{"compound": "cubic Dy2O3", "system": "Cl interstitial defect", "method": "DD-RSH-CAM", "shortest Cl–O bond length, q = +1 [Å]": 1.77}
{"compound": "anatase TiO2", "system": "Cl interstitial defect", "method": "DD-RSH-CAM", "remark": "this charge state isn't settled", "shortest Cl–O bond length, q = +5 [Å]": 1.49, "shortest Cl–O bond length, q = +3 [Å]": 1.60, "shortest Cl–O bond length, q = +1 [Å]": 1.68, "shortest Cl–O bond length, q = 0 [Å]": 2.13, "shortest Cl–Ti bond length, q = -1 [Å]": 2.34}
{"compound": "rutile SnO2", "space_group": "#136", "system": "Cl interstitial defect", "method": "r2SCAN meta-GGA", "shortest Cl–O bond length, q = +3 [Å]": 1.68, "shortest Cl–O bond length, q = 0 [Å]": 2.18, "shortest Cl–O bond length, q = -1 [Å]": 2.47}
{"compound": "β-Ga2O3", "space_group": "C2/m", "system": "interstitial Cl", "method": "HSE06 hybrid DFT", "shortest Cl–O bond length, q = +1 [Å]": 1.83, "shortest Cl–O bond length, q = -1 [Å]": 2.34}
{"compound": "WO3", "space_group": "P21/c", "system": "interstitial Cl", "method": "DD-RSH-CAM", "shortest Cl–O bond length, q = +3 [Å]": 1.56, "shortest Cl–O bond length, q = +1 [Å]": 1.64, "shortest Cl–W bond length, q = -1 [Å]": 2.37}
{"compound": "cubic Sc2O3", "system": "Cl interstitial defect", "method": "DD-RSH-CAM", "shortest Cl–O bond length, q = +3 [Å]": 1.54, "shortest Cl–O bond length, q = +1 [Å]": 1.63, "shortest Cl–O bond length, q = 0 [Å]": 2.29, "shortest Cl–Sc bond length, q = -1 [Å]": 2.38}
{"compound": "alpha-quartz GeO2", "space_group": "P3121", "system": "interstitial Cl", "method": "HSE06 hybrid DFT", "remark": "this charge state isn't settled", "shortest Cl–O bond length, q = +3 [Å]": 1.56, "shortest Cl–O bond length, q = +1 [Å]": 1.89, "shortest Cl–Ge bond length, q = -1 [Å]": 2.32}
{"compound": "baddeleyite (ZrO2)", "system": "Cl interstitial defect", "method": "DD-RSH-CAM", "shortest Cl–O bond length, q = +3 [Å]": 1.78, "shortest Cl–O bond length, q = +1 [Å]": 1.83, "shortest Cl–O bond length, q = 0 [Å]": 2.17, "shortest Cl–O bond length, q = -1 [Å]": 2.46}